Simulation summary

- bare Rh(111) surface, surface Rh atom (bonded to 9 Rh, and to Cl of the adsorbate; level with the adsorbate-free surface's top heavy atom; one of 4 alike) beside intact adsorbed WCl5, adsorption density 1.01 nm⁻²: RPBE ΔSCF on r²SCAN+rVV10 geometries (remark: its lab check passed, but had no case like this; includes a rearrangement of the slab; may be in another magnetic state; at best metastable, as a reacted form is lower) Rh 3d5/2 binding energy (referenced to the Fermi level, calibrated to one measured line) 306.77 eV, E$_B$(Rh 3d5/2) − E$_B$(substrate Rh 3d5/2) -0.45 eV